RPBE//r2SCAN+rVV10 gives the reaction Hf-O-H* + AlMe3 → Hf-O-AlMe2* + CH4 (next cycle's ligand exchange; following O-H* + HfCl4 → O-HfCl3* + HCl and then O-HfCl3* + H2O → O-HfCl2(OH)* + HCl and then O-HfCl2(OH)* + H2O → O-HfCl(OH)2* + HCl and then O-HfCl(OH)2* + H2O → O-Hf(OH)3* + HCl; the grafted Hf is bonded to one O and one OH of the surface) on α-cristobalite SiO2(101) terminated by 4.9 non-geminal single silanol groups per nm² (1.63 nm² surface cell) (remark: r2SCAN+rVV10 missed its lab check on barriers) a forward barrier, highest climb from a minimum to a saddle point of 0.70 eV, an energy of the transition state above the separated reactants of 0.22 eV and a back-reaction barrier (largest minimum-to-saddle climb) of 1.68 eV.